Computed values

PBE0-D3(BJ)/SMD//B3LYP-D4 with no outer waters run on the aqueous equilibrium [Sn(C2H3O2)(OH)3(H2O)2] + C2H4O2 ⇌ [Sn(C2H3O2)2(OH)2(H2O)2] + H2O, ligand, in any protonation state: acetate (remark: not checked against measurements, and ωB97M-V/SMD's mean absolute error on binding constants is 9.3 log units) finished: log K at 25 °C = 2.6
LC-ωPBE-D3(BJ)/SMD//B3LYP-D4 with no outer waters run on association equilibrium [WO4]²⁻ + C6H6O3 ⇄ [WO3(C6H5O3)(OH)]²⁻ in aqueous medium, ligand, in any protonation state: maltolate (remark: not checked against measurements, and ωB97M-V/SMD's mean absolute error on binding constants is 9.3 log units) finished: log K at 25 °C = -3.1